Computed values

[GLLB-SC] HfS3 (space group P21/m), +3% uniaxial strain along [100]: hole conductivity effective mass (directional harmonic mean) = 0.862 m_e
[r2SCAN] monoclinic GaBiTa₂O₈ (space group Cm, No. 8), lattice parameters set to InGaTa₂O₈ values: hole conductivity effective mass (directional harmonic mean) = 3.137 m_e